Calculated properties

compound, case, method, remark, force on the projectile [eV/Å], distance from the projectile to the nearest Si atom [Å], kinetic energy of the projectile [eV]
bare Si(100) p(2x2) slab with tilted dimers, "one impact of a neutral 50 eV Xe atom, θi = 0° from the normal, aim point 0.1 Å off the topmost Si, impact parameter b = 0.10 Å (top Si) and 1.82 Å (Si, 1.4 Å deep), T_slab = 0 K, at peak projectile force F_max", r2SCAN molecular dynamics, "one trajectory, not a mean", 28.7, 1.83, 34.46